harmonic transition-state theory on RPBE//rev-vdW-DF2 gives the reaction MoI4* + Si* → MoI3* + SiI* on Si-terminated tetragonal MoSi2(112) (remark: the surface itself rearranges; a lower path, on which other bonds change too, may exist) a log10 of the site-normalized backward rate constant in s⁻¹ at unit coverages, 300 °C of -9.2.
r²SCAN+rVV10 gives the reaction O-H* + SiH2(NEt2)2 → O-SiH2(NEt2)* + HNEt2 (first ligand exchange) on alpha-cristobalite SiO2 (101) surface, single silanol coverage 4.9 /nm² (1.63 nm² cell) a zero-point vibrational energy (ZPVE) correction to the barrier height, measured from the adsorbed state of 0.08 eV, a zero-point energy correction to the transition-state energy relative to the separated reactants of 0.08 eV, a ZPE(adsorbed state before reaction) − ZPE(separated reactants) of -0.01 eV and a ZPE contribution to the overall reaction energy, with reactants and products both at infinite separation of 0.03 eV.
transition-state theory on rev-vdW-DF2//r²SCAN+rVV10 gives the reaction [CHO2]* + HfCl4 → Cl* + [CHO2]HfCl3 at a full inhibitor layer of HCOOH (bound by HCOOH + NH2* → CHO2* + NH3; 4.3 per nm²), less one molecule per cell, on amorphous Si3N4 with 4.3 NH2 and 4.3 NH per nm² (1.16 nm² cell, gas at 10 Pa) (remark: not checked against measurements; an unconfirmed saddle; its edge-sharing tetrahedra may be unusually reactive; one patch of a glass that a learned potential made; the slab has a lower form; with estimated vibrations) an Arrhenius activation energy at 250 °C, relative to the adsorbed state of 1.25 eV, a log10 of the forward rate constant from the adsorbed state (s⁻¹) at 250 °C of 1.1, a log10(k_rev/s⁻¹) at 250 °C of 7.4 and a log10 of the reaction probability per impingement at T = 250 °C of -4.1.
RPBE//rev-vdW-DF2 predicts that the reaction Ni(dmap)2(g) + SiH2Cl2(g) → NiSi(s) + 2 CH3N(CH3)CH2C(CH3)O(g) + H2(g) + 2 HCl(g) (dmap: 1-dimethylamino-2-propoxide) (remark: this method missed its lab check, putting depositions too far uphill) has a ZPE-uncorrected reaction energy (electronic energies only) of 0.66 eV, a reaction free energy at 200 °C with each gas at 1 bar of -2.16 eV, a reaction free energy at 300 °C with each gas at 1 bar of -2.67 eV and a reaction free energy at 400 °C with each gas at 1 bar of -3.18 eV.
r²SCAN + T-matrix and Boltzmann transport predicts that interstitial Al in wurtzite GaN (space group P63mc) (charge +3, no free-carrier scattering, 1e20 defects/cm³, averaged over directions) (remark: this method missed its lab check on dopants that give free carriers; the defect's scattering is probably a little low) has a reduction in lattice thermal conductivity at 300 K of 68 % and an additional thermal resistivity at 300 K of 8.9 m K/kW.
scalar-relativistic r²SCAN predicts that an isolated neutral Be–Ar atom pair (lowest electronic state found, head-on collision, by centre-of-mass energy) (remark: not checked against measurements) has a minimum approach distance at an energy of 1000 eV of 0.2715 angstrom and a minimum approach distance at an energy of 3000 eV of 0.1473 angstrom.
r²SCAN gives an O atom (bonded to 1 In and 2 Ga; to 2 In and 2 Ga without the defect; 2.59 Å from the defect) at an O vacancy holding one H (charge -1; as H on metal; the missing O was bonded to 2 In, 1 Ga and 1 Zn; nearest metals In at 2.0 Å, In at 2.2 Å, Ga at 2.2 Å, Zn at 2.3 Å and Ga at 3.5 Å) in amorphous oxide with a metal composition of In:Ga:Zn = 1:3:2 (remark: such values missed their lab check; a learned potential made the glass; metals trap two of the electrons, and in HSE06 such forms are almost never as stable as charge +1) a ¹⁷O NMR quadrupolar coupling parameter C_Q of 5.71 MHz and an asymmetry parameter η of the electric field gradient tensor of 0.06.
rev-vdW-DF2 gives the decomposition of adsorbed BHOC(CF3)(CHC(CF3)(O)) to adsorbed hfac and BH on Rh(211) (hfac: hexafluoroacetylacetonate) (remark: this method missed its lab check; further bonds break past the saddle) an activation energy from the adsorbed reactant of 0.70 eV.
harmonic transition-state theory on rev-vdW-DF2 predicts that the dissociation of adsorbed AlH(CH3CH(CH3)O) into adsorbed AlH and adsorbed CH3CH(CH3)O on Al-terminated Al3Ti(110) (remark: this method missed its lab check on barriers; the saddle has no imaginary mode on a rigid slab) has a log10 of the forward rate constant in s⁻¹ at 200 °C of 7.1, a log10 of the forward rate constant in s⁻¹ at 300 °C of 8.0, a log10 of the forward rate constant in s⁻¹ at 400 °C of 8.7 and a log10 of the site-normalized backward rate constant in s⁻¹ at unit coverages, 300 °C of 11.2.
RPBE predicts that the Si vacancy on Si-terminated CsCl-type RuSi(210) (ideal cut, lowest-energy termination) (remark: the same calculation in r2SCAN missed its lab check on pure metals' adatoms; this ideal face wouldn't be stable in equilibrium) has an Em∥, migration barrier in the [001] direction of 0.94 eV, an activation energy for diffusion along [001] (formation + migration), stoichiometric crystal at 300 °C of 1.24 eV, an activation energy for migration across [001] of 2.04 eV and a diffusion activation energy normal to [001], including the defect formation energy, for the stoichiometric crystal at 300 °C of 2.33 eV.
HSE06 (relaxed in HSE06) predicts that oxygen interstitial in a-InGaZnO4 (at a site where it rests at charge 0 as a peroxide ion, with O bonded to Ga at 1.96 Å, Zn at 2.07 Å, In at 2.38 Å, and O bonded to Ga at 2.05 Å, Ga at 2.12 Å, In at 2.38 Å) (remark: a learned potential made the glass; not checked against measurements, and a related check on crystals missed; the RPA puts such levels lower in energy; one site in one model; includes a lasting rearrangement of the glass) has a transition level (-2/0) below Ec of 1.12 eV.
r²SCAN ΔSCF on r²SCAN+rVV10 geometries gives an S atom (bonded to H and C, and to Al of the surface) of intact adsorbed EtSH on pristine Al(111) (coverage 0.91 per nm²) (remark: not checked against measurements) a core-level S 2p3/2 binding-energy shift (relative to S bonded to H and C in gaseous EtSH, after adding the adsorbate-free surface's work function) of -1.19 eV, an initial-state part of the S 2p3/2 shift (relative to S bonded to H and C in gaseous EtSH, after adding the adsorbate-free surface's work function) of 1.80 eV and a final-state (screening) part of the S 2p3/2 shift (relative to S bonded to H and C in gaseous EtSH, after adding the adsorbate-free surface's work function) of -2.99 eV.